* ordered Ta$_{1.5}$Nb$_{0.5}$O$_5$ (Cm, #8): PBE (remark: doubtful: it includes the strain energy of another functional's geometry) energy of mixing from Ta2O5 and Nb2O5 in the Cmmm structure -0.519 meV/atom